[HSE06] PtAg2Cu3 (space group P-6m2): computed band gap = 0.0 eV
[r2SCAN] Cl6KV (space group #148), keeping the RbVCl6 lattice: computed band gap = 1.1 eV
[optPBE-vdW] CsIn2 (space group #74): computed band gap = 0.0 eV
[mBJ] AlAs2B (space group #115), -3% biaxial strain parallel to (100): computed band gap = 0.6 eV
[BLYP] Al3Au2Zn (space group P4/mmm): computed band gap = 0.0 eV
[GW (G0W0@r²SCAN)] AlGaN4Sc2 (space group #10), +1% axial strain in the [100] direction (remark: doubtful: the step to a band edge, which was taken from another method's bands, may not hold here): computed band gap = 2.4 eV
[MS0] C4F12P2 (space group P-1), at 0.5 GPa: computed band gap = 4.6 eV
[LDA] Ga2MgO4 (space group #63): computed band gap = 2.9 eV
[HSE06] Ag2CdGeSe3S (space group Cm): computed band gap = 1.0 eV
[MS1] LiMgNaSe2 (space group #156), keeping the NaLiMgS2 lattice: computed band gap = 3.5 eV
[GW (G0W0@r²SCAN)] Br2HgI2Li2 (space group #1): computed band gap = 4.4 eV
[HISS] Ge2Si (space group #225): computed band gap = 0.0 eV